Computed values

Formula & System & Theory & Remark & H binding energy (positive if bound) relative to interstitial H 6.4 Å into GaAs, Fermi level at the GaAs VBM [eV] & ΔEb (positive if bound) with respect to H_i 6.4 Å deep in the GaAs, EF at midgap(GaAs) [eV] & H trapping energy relative to the H interstitial 6.4 Å into GaAs (positive = bound), EF = EC of GaAs [eV] \\
\hline
•As≡Ga3 dangling bond with an added H, near the interface of HfO2 on GaAs(110) & 1.1 Å deep in GaAs from interface 2, the bottom (110) face of GaAs in contact with HfO2 & DFT (r2SCAN) & one site in one model; a lower structure may be missing; not checked against measurements & 1.59 & 1.59 & 0.96 \\